TiVGe in I4/mmm by RPA@r2SCAN → enthalpy of formation -0.60 eV/atom
Mg2HgZn2Se5 in I-4m2 by r2SCAN-L → effective mass of electrons 0.15 m_0
SnPt3S8 in C2/m, (100) in-plane biaxial strain of -2.4% by PBE0 → calculated direct band gap 2.751 eV
Be2Si2P3Bi in C2 by PBEsol → average volume per atom 18.7 Å³/atom
NiTi in P-3, under uniaxial strain of +0.5% in the [0001] direction by HSE06 → calculated E_gap 0.00 eV; vs measured: unstrained NiTi (austenite, Pm-3m): band gap 0 eV (metallic, no gap)
HfTi4Te10 in P-3m1 by r2SCAN+D3(BJ) → density of states within about 0.4 eV of the Fermi energy 0.442 states/eV per atom
Fe5PdNi6 in Cmmm, -4.5% uniaxial strain along [100] by PBEsol → distance from nickel to the furthest atom in its first coordination sphere 2.650 angstrom, mean transverse strain ε_trans 1.917 %
MgO4 in P2/m by LDA (remark: doubtful: it relaxed to a cell whose proportions differ from the given one's by over 8%; without LO-TO splitting) → highest-frequency Γ mode without LO–TO splitting 1464 1/cm
LaCoH6 in R-3m by r²SCAN → bulk modulus 75 GPa
KScBi2O6 in R3, R3 order with 50% unlike pairs by SevenNet-l3i5 (machine-learned potential) → enthalpy of formation -1.73 eV/atom
LuYO4 in Cm by DD-RSH-CAM → calculated E_gap 7.33 eV
MnIr4CuGa2 in P4/mmm by PBEsol (remark: not the ground state) → density of states within about 0.2 eV of the Fermi energy 0.671 states/eV per atom, degree of spin polarisation around EF 50.40 %, largest on-site spin moment 3.062 Bohr magnetons, orbital moment of the most magnetic element 0.128 Bohr magnetons
Ti3Mo2Al in P4/mmm, at a pressure of 12 GPa by optB88-vdW → average volume per atom 15.0 Å³/atom
Pt7Ni in Fm-3m, under uniaxial strain of -2% in the [111] direction by r²SCAN (remark: doubtful) → strain energy per atom 5.115 meV atom⁻¹, stress along the uniaxial loading direction (positive for tension) -5.301 GPa
Li8TeSe3O16 in P2 by HSE06 → calculated direct band gap 4.314 eV, median energy of optical transitions 11.92 eV
Nb3Si5C8 in P3m1 by PET-OMAD-S (machine-learned potential) → enthalpy of formation 0.04 eV/atom